DFT results

Task: estimate the rSCAN result for RbHg2InTe4 (space group I222).
Answer: hole effective mass (harmonic mean over directions) 1.126 m_0

Task: estimate the TM result for UFe₂Ge₂ (space group No. 139) (uniaxial [001] strain of +1%).
Answer: N(E) within ~0.2 eV of EF 0.857 states/eV per atom and largest local magnetic moment (spin contribution) 0.000 μB

Task: estimate the GFN1-xTB (tight binding) result for ZrNbSe4 (space group P2/m) (remark: doubtful: it relaxed to a cell whose proportions differ from the given one's by over 8%).
Answer: N(E) within ~0.2 eV of EF 1.234 states/eV per atom

Q: What does PBEsol give for BaCoO₂ (space group No. 67) (+1.5% isotropic strain within the (010) plane) (remark: doubtful)?
A: The total energy per atom referenced to zero strain is 3.633 meV per atom.

Q: What does SevenNet-l3i5 (machine-learned potential) give for CaOsPtSi₂ (space group No. 119)?
A: The incompressibility is 134 GPa.

Q: What does PBEsol give for KAlSiO₄ (space group No. 82) (-1% isotropic strain within the (001) plane)?
A: The computed band gap is 4.76 eV.

Task: estimate the r2SCAN+rVV10+SOC result for C₆F₄I₂ (space group No. 14) (-2% isotropic strain within the (001) plane).
Answer: CBM effective mass 0.75 m_0

Task: estimate the r2SCAN result for SrAg₂SeTe (space group No. 156).
Answer: computed band gap 0.82 eV

Task: estimate the RPA@PBEsol result for FeCoCd (space group No. 194) (remark: doubtful: it includes the strain energy of another functional's geometry).
Answer: formation energy per atom 0.31 eV atom⁻¹

Task: estimate the HSE06 result for HgTa₂O₆ (space group No. 136) (+1.5% isotropic strain within the (001) plane).
Answer: V/N 12.9 Å³/atom

Task: estimate the r2SCAN result for Mg₄Ga₂N (space group No. 141).
Answer: V/N 16.0 Å³/atom

Q: What does PET-OMat-S (machine-learned potential) give for MnCo₄Ga₅ (space group No. 123)?
A: The lowest zone-center optical phonon frequency (negative if imaginary) is 65.78 1/cm.

Task: estimate the HSE06 result for MgNb3Ir2NiIn2 (space group Amm2) (on the lattice of MgZr3Ir2NiIn2).
Answer: N(E) within ~0.2 eV of EF 0.358 states/eV per atom

Task: estimate the PBEsol+DMFT result for Sc4Mn2Fe2Si3Ge (space group Pm) (+3% biaxial strain in the (010) plane, other dimensions held).
Answer: largest persistent d-electron local moment in the paramagnet 3.119 μB and largest instantaneous d-shell magnetic moment 3.380 μB

Task: estimate the PET-OMAD-S (machine-learned potential) result for LaTa₂Sn₂ (space group No. 139) (remark: without LO-TO splitting).
Answer: highest phonon wavenumber at q = 0 (without LO–TO splitting) 197 1/cm

Task: estimate the r2SCAN+D3(BJ) result for C₁₄H₈N₂ (space group No. 4) (remark: doubtful: this method may have relaxed the cell to another structure than the given one).
Answer: CBM effective mass 2.28 m_0